DFT results

crystal & space group & theory & formation energy [eV per atom] \\
\hline
K2CaCdP2 & Ibam & r2SCAN+rVV10 & -0.7 \\
Y2Pd4Zn5 & Fmmm & r2SCAN & -0.6 \\
Ce(AsO4)F & Pnma & r2SCAN & -2.6 \\
Hg2 Ho1 & P6/mmm, no. 191 & r2SCAN & -0.5 \\